{"formula": "NiCuAl2", "sg": "P4/mmm", "xc": "LDA", "mean atomic volume [Å3/atom]": 11.8}
{"formula": "hexagonal K2NaSb", "sg": "P63mc, No. 186", "xc": "r2SCAN", "D_calc [g/cm³]": 2.377, "mean nearest-neighbor separation [Å]": 3.301, "lattice parameter a [Å]": 5.976, "c-axis length [Å]": 10.07, "mean interatomic distance between sodium and its 9 nearest neighbouring atoms [Å]": 3.697, "mean interatomic distance between potassium and its 9 nearest neighbouring atoms [Å]": 3.734}
{"formula": "B1 lithium chloride", "xc": "PBEsol", "static relative permittivity": 11.5, "experimental value": "static permittivity = 12 (table mostly at 300 K)"}
{"formula": "orthorhombic Na2LiAg2F5", "sg": "Imm2, No. 44", "xc": "vdW-DF", "electron band mass [mₑ]": 0.54}